1. gamma′-V2O5 (Pnma, orthorhombic), metal: Li, start: crystal: r²SCAN+U (remark: the crystal is unstable) reduction limit V_red (vs. Li) 3.74 V